Computed values

Within CHGNet 0.3.0 (machine-learned potential), the (10-10) surface of CoV (P63/mmc) (12.2 Å film) is found to have a surface energy of 1.90 J/m2.

Within DFT-LDA, the Cd<sub>3</sub>S<sub>2</sub>Te (010) surface (No. 43) (film thickness 12.8 Å) (remark: doubtful: it includes the strain energy of another functional's geometry) is found to have a surface energy of 0.39 J/m2.

Within WC, the CoCu<sub>3</sub>Al<sub>6</sub> (11-20) surface (No. 156) (film thickness 8.1 Å) (remark: doubtful: it includes the strain energy of another functional's geometry) is found to have a surface energy of 1.60 J/m2.

the Co<sub>3</sub>Al (11-20) surface (No. 187) (film thickness 7.7 Å) was studied in GGA-PBEsol, where its surface energy equals 2.29 J/m2.

Within r2SCAN+D3(BJ), the (10-10) surface of CdHgS2 (R-3m) (5.9 Å film) is found to have a surface energy of 0.46 J/m2.

The (10-10) surface of Sc3NiAu2 (P-3m1) (4.0 Å film) was studied in r²SCAN, where its surface energy equals 1.37 J/m2.

the Pb<sub>3</sub>SSe<sub>2</sub> (010) surface (No. 15) (film thickness 12.8 Å) was studied in HSE (remark: doubtful: it includes the strain energy of another functional's geometry), where its surface energy equals 0.28 J/m2.

the FePSe (001) surface (No. 14) (film thickness 5.3 Å) was studied in PET-OMAD-S (machine-learned potential), where its surface energy equals 0.86 J/m2.

the Zr<sub>4</sub>Zn<sub>3</sub>Al (110) surface (No. 123) (film thickness 8.6 Å) was studied in HSE (remark: doubtful: it includes the strain energy of another functional's geometry), where its surface energy equals 1.74 J/m2.

The (001) surface of NbW (P4/nmm) (19.4 Å film) was studied in r²SCAN, where its surface energy equals 3.04 J/m2.

Within DFT-LDA, the Sr<sub>3</sub>As<sub>2</sub> (010) surface (No. 71) (film thickness 11.9 Å) is found to have a surface energy of 0.56 J/m2.

the LaPdAgSn<sub>2</sub> (100) surface (No. 129) (film thickness 6.8 Å) was studied in HSE (remark: doubtful: it includes the strain energy of another functional's geometry), where its surface energy equals 1.05 J/m2.